transition-state theory on rev-vdW-DF2//r2SCAN+rVV10 gives tricarbonyl(trimethylenemethane)ruthenium adsorbed on a full inhibitor layer of aniline (bound by aniline → C6H6N* + H*; 1.4 per nm²), less one molecule per cell, on dehydrated a-SiO2 (1.4 free OH nm⁻², strained and exposed Si) (supercell area 1.45 nm², p_gas = 10 Pa) (remark: not checked against measurements; one patch of a glass that a learned potential made; the slab has a lower form; with estimated vibrations) a log10 of the equilibrium site occupancy (fraction of sites) by the intact molecule at 250 °C, neglecting reactions of -9.0.